## monoclinic Ta2PSbS2 (space group Cm, monoclinic)
PBE results
Ta–neighbour distance averaged over the 5 closest atoms: 2.524 Å